HSE06 run on HgCd₂SSe₂ (space group P1) finished: Voigt–Reuss–Hill shear modulus = 17.15 GPa, E_Hill = 46.45 GPa, ν_VRH = 0.354, longitudinal acoustic velocity (polycrystalline average) = 3.531 km s⁻¹, shear sound speed (polycrystalline) = 1.677 km s⁻¹, θD^el = 185.1 K
PET-OMAD-S (machine-learned potential) run on LaYCu₂Hf₄N₈ (space group Amm2) finished: Voigt–Reuss–Hill shear modulus = 112.0 GPa, E_Hill = 282.3 GPa, maximum zone-centre vibrational frequency of the computational cell = 713.7 cm-1, mixing enthalpy with respect to Cmcm LaCuHf₂N₄ and Cmcm YCuHf₂N₄ = 2.755 meV per atom, ν_VRH = 0.260, longitudinal acoustic velocity (polycrystalline average) = 5.836 km s⁻¹
PET-OMAD-S (machine-learned potential) run on NbPd₈ (space group I4/mmm) finished: Voigt–Reuss–Hill shear modulus = 69.88 GPa, E_Hill = 187.5 GPa, stiffness matrix element C11 = 312.9 GPa, stiffness matrix element C12 = 113.6 GPa, stiffness matrix element C13 = 167.6 GPa, stiffness matrix element C33 = 255.6 GPa
PET-OMAD-S (machine-learned potential) run on L12 Mg₃In finished: Voigt–Reuss–Hill shear modulus = 17.82 GPa, E_Hill = 46.24 GPa, stiffness matrix element C11 = 60.52 GPa, stiffness matrix element C12 = 26.87 GPa, stiffness matrix element C44 = 18.51 GPa, ν_VRH = 0.298